Simulation summary

AgWO4 (P2/c, no. 13) / r2SCAN / conduction-band effective mass at 6° from the normal to the (001) plane 1.7 m_0 / effective electron mass at 6° to the a direction 3.3 m_0 / electron effective mass along [010] 5.8 m_0
Sr12MgAg5 (Immm) / r2SCAN / net magnetization 0.06 μB per atom
Na3SbTe3 (P2_13, no. 198) / r2SCAN+rVV10 / electron density-of-states effective mass 9.6 m_0 / effective conduction band density of states (300 K) 7.5e+20 per cm³ / energy of the next conduction band above the lowest one 0.00 eV / hole effective mass 3.1 m_0 / hole density-of-states effective mass 13 m_0 / effective valence band density of states (300 K) 1.2e+21 per cm³
Ag2CrZr2S6 (P2/c, no. 13) / r2SCAN / mean atoms-in-molecules (AIM) basin volume for Ag 18.7 Å3 / mean atoms-in-molecules (AIM) basin volume for Cr 9.9 Å3 / mean atoms-in-molecules (AIM) basin volume for Zr 12.6 Å3 / mean atoms-in-molecules (AIM) basin volume for S 24.8 Å3
ScNbMo14 (Cmmm, no. 65) / r2SCAN / maximum ρλ over the transport axes 11.7 ×10⁻¹⁶ Ω m²
Ni2AuZn (P4/mmm, no. 123) / r2SCAN / Ni spin moment magnitude (with SOC) 0.40 μ_B / net spin moment μS from a spin-orbit calculation 0.72 μB per formula unit
FrCeZnSe3 (Cmcm, no. 63) / HSE06 / calculated Eg^dir 3.05 eV
MgTiPd2Ga2 (P-3m1) / r2SCAN / mean Bader charge on magnesium atoms 1.60 e / mean Bader charge on titanium atoms 1.35 e / mean Bader charge on palladium atoms -1.32 e / mean Bader charge on gallium atoms -0.16 e